First-principles data

[r2SCAN] Sc3VIr4 (R-3m, no. 166): ρ_calc = 12.32 g/cm3, mean nearest-neighbour distance = 2.701 angstrom, a-axis lattice constant = 4.500 angstrom, c lattice constant = 22.00 angstrom, mean bond length between the Ir site and its 14 nearest neighbours = 2.937 angstrom
[r2SCAN] Cs2LiInCl6 (Fm-3m, no. 225): ρ_calc = 3.620 g/cm3, mean nearest-neighbour distance = 2.769 angstrom, a-axis lattice constant = 10.33 angstrom, mean bond length between the In site and its 6 nearest neighbours = 2.537 angstrom
[PBEsol] BaRu3Ni2 (P6/mmm, no. 191): ρ_calc = 9.516 g/cm3, mean nearest-neighbour distance = 2.637 angstrom, a-axis lattice constant = 5.199 angstrom, c lattice constant = 4.159 angstrom, mean bond length between the Ru site and its 8 nearest neighbours = 2.582 angstrom
[r2SCAN] W3N (P6322, no. 182): ρ_calc = 17.67 g/cm3, mean nearest-neighbour distance = 2.098 angstrom, a-axis lattice constant = 5.088 angstrom, c lattice constant = 4.740 angstrom, mean bond length between the W site and its 2 nearest neighbours = 2.098 angstrom
[r2SCAN] Sc2NiGa (P4/mmm): ρ_calc = 5.268 g/cm3, mean nearest-neighbour distance = 2.784 angstrom, a-axis lattice constant = 3.238 angstrom, c lattice constant = 6.562 angstrom, mean bond length between the Ni site and its 8 nearest neighbours = 2.749 angstrom
[PBEsol] La6GdSe8 (Fm-3m), -1.2% biaxial strain in the (001) plane: ρ_calc = 6.396 g/cm3, mean nearest-neighbour distance = 2.939 angstrom, shortest La–X distance (X in the first shell) = 2.960 angstrom, distance from La to its farthest first-shell neighbor = 3.005 angstrom, strain perpendicular to the (001) plane = 0.274 %
[r2SCAN] TaPd (R-3m, no. 166): ρ_calc = 14.62 g/cm3, mean nearest-neighbour distance = 2.846 angstrom, a-axis lattice constant = 2.849 angstrom, c lattice constant = 13.93 angstrom, smallest separation between any palladium atom and another atom = 2.846 angstrom
[r2SCAN] AgYPo2 (Fd-3m): ρ_calc = 8.092 g/cm3, mean nearest-neighbour distance = 3.146 angstrom, a-axis lattice constant = 12.64 angstrom